Simulation summary

formula & space group & case & method & remark & result \\
\hline
Fe$_{2}$Ni$_{9}$Cu & P4/mmm & neutral Cu-on-Fe antisite defect (CuFe), relative to the pure elements, supercell of 48 atoms & r2SCAN meta-GGA & doubtful: it includes the strain energy of another functional's geometry & formation enthalpy 0.74 eV \\
TaPtSe2Te2 & P-3m1 & - & DFT-LDA & - & density of states within about 0.4 eV of the Fermi energy 0.401 states/eV per atom \\
Hf$_{2}$MnRh & Fm-3m & (110) surface, 11.2 Å thick film & r2SCAN meta-GGA & - & E$_{vac}$ − E$_{F}$ 4.17 eV \\
SrCu$_{2}$Se$_{2}$ & P-3m1 & - & r2SCAN meta-GGA & - & m$_{h}$* (harmonic average over directions) 0.295 mₑ \\
Ta$_{2}$Se & P4/nmm & B dopant on a Se site (BSe), 1 in every 8 substituted & HSE06 hybrid DFT & doubtful: it includes the strain energy of another functional's geometry & substitutional energy 1.25 eV \\
cubic BaNbO$_{3}$ & - & - & optB88-vdW & doubtful & density of states within about 0.4 eV of the Fermi energy 0.289 states/eV per atom \\
hexagonal Gd$_{2}$O$_{2}$S & - & (10-11) surface, 5.9 Å thick film & HISS & - & magnetization M 2.80 Bohr magnetons per atom \\
Sn2As2Te5 & P-3m1 & - & HSE06 hybrid DFT & - & theoretical maximum bandgap in the neighbourhood of the Fermi energy 0.305 eV; theoretical HOMO-LUMO gap 0.305 eV \\
Ag$_{2}$In & Pnma & (010) surface, 8.4 Å thick film & rev-vdW-DF2 & doubtful: it includes the strain energy of another functional's geometry & surface energy γ 0.87 J/m² \\
Hf2TiNbN4 & I-4m2 & - & GGA-PBEsol & - & C$_{33}$ 650.0 GPa; C$_{44}$ 123.0 GPa; ν (Hill average) 0.260; polycrystalline longitudinal sound velocity 6.961 km/s; transverse elastic wave velocity in the polycrystal 3.964 km/s; θ$_{D}$ from the mean sound velocity 594.9 K \\
TiGe & Cmcm & (001) surface, 12.8 Å thick film & GAM & - & density of states within about 0.2 eV of the Fermi energy 0.524 states/eV per atom \\
SiGe & Pmm2 & neutral Si vacancy (site 4 of 5), 64-atom cell, Ge-rich & LAK & doubtful: it includes the strain energy of another functional's geometry & formation enthalpy 3.68 eV \\